Calculated properties

chalcopyrite BeSnAs2 was studied in G0W0 with spin-orbit coupling, where its computed bandgap equals 1.40 eV.
Experimentally, MgSiO3 (enstatite, Pbca) has a band gap of 8.8 eV (300 K, normal-incidence specular reflectance). protoenstatite (MgSiO3) was studied in HSE, where its computed bandgap equals 6.63 eV.
Within HSE, TeSO5 in P-1 is found to have a computed bandgap of 4.81 eV.
Within DD-r²SCANH with spin-orbit coupling, NaPtGaO4 in Imma is found to have a computed bandgap of 2.33 eV.
In experiments on LaCuOTe (P4/nmm), the band gap is 2.31 eV (298 K, bulk sample). Within r²SCAN+rVV10, LaCuOTe in P4/nmm is found to have a computed bandgap of 1.44 eV.
InAl2P3 in Cc was studied in r²SCAN+rVV10, where its computed bandgap equals 1.90 eV.
Within HSE, K2AlHF4 in P4/mmm is found to have a computed bandgap of 7.18 eV.
Pr3SbO3 in C2/m was studied in HSE (remark: 4f levels left out), where its computed bandgap equals 1.16 eV.
Within r²SCAN+rVV10, Ag2HgSiS4 in Pmn2_1 is found to have a computed bandgap of 0.93 eV.
Measurements on Cu2S (γ) find a band gap of 1.21 eV (300 K, bulk sample, transmission and reflection). Cu2S in P43212 was studied in HSE, where its computed bandgap equals 1.47 eV.
CdZnTeS in R3m was studied in HSE06 with spin-orbit coupling, where its computed bandgap equals 1.25 eV.
HfSnTe4 in Cmc2_1 was studied in HSE06+D3, where its computed bandgap equals 0.44 eV.
Within HSE, DyWB4 in Pbam (remark: 4f levels left out) is found to have a computed bandgap of 0.38 eV.
Ag2HgGeTe4 in I-4 was studied in HSE, where its computed bandgap equals 0.52 eV.
MgTi4O9 in C2/m was studied in HSE, where its computed bandgap equals 4.05 eV.
Within r²SCAN, LaAg2Al3 in P6/mmm is found to have a computed bandgap of 0.00 eV.
Experiment gives SiC (P63mc) a band gap of 3.3 eV (2H). Within HSE, 2H-SiC in P6_3mc is found to have a computed bandgap of 3.17 eV.
TiSb12O20 in I23 was studied in r²SCANh, where its computed bandgap equals 3.42 eV.
Al5P3Se3 in Pmm2 was studied in HSE, where its computed bandgap equals 1.67 eV.
Al2(CN2)3 in R-3c was studied in an optimally tuned hybrid, where its computed bandgap equals 5.34 eV.
SrLa2Bi2Mg3O12 in P1 was studied in r²SCANh, where its computed bandgap equals 3.35 eV.
Within DD-RSH-CAM with spin-orbit coupling, Zn2SnSe4 in I-42m is found to have a computed bandgap of 2.21 eV.
Bi2Te2O5(TeO3)2 in P21/c was studied in r²SCANh, where its computed bandgap equals 4.04 eV.
Sr2AlSbO6 in Fm-3m was studied in HSE, where its computed bandgap equals 4.24 eV.